Simulation summary

## BaPt5 in P6/mmm
r²SCAN results
volume: 19.4 Å³/atom

## VW6MnZn8Al16 (001) in Pm, slab: large
RPBE results
RPBE-calculated hydrogen adsorption energy ΔE_H*: -0.35 eV